Simulation summary

1. dissociative (e,2e) ionization of gas-phase Te(SiH3) to SiH3⁺ and neutral Te: PBE0-D3(BJ)//ωB97X-D3(BJ) (remark: not checked against measurements) minimum energy thermochemically required for the reaction at 0 K 10.91 eV